Computed values

1. A15 Nb3Al (Pm-3n), +1% uniaxial strain along [110]: r2SCAN meta-GGA (remark: doubtful: the cells may differ in a second way, such as a distortion that only some of them made, so their differences needn't come from the stated change) DOS near EF (about ±0.2 eV) 1.313 states/eV per atom, strain energy per atom -2.272 meV atom⁻¹, stress along the uniaxial loading direction (positive for tension) -0.198 GPa
2. CSiO4 (P2_1): DFT (PBEsol) V/N 9.9 Å³/atom
3. In2PAs (P3m1): DFT (PBE) V/N 28.2 Å³/atom
4. NaCrO2 (C2/m): DFT-LDA magnetic moment per atom 0.00 μ_B/atom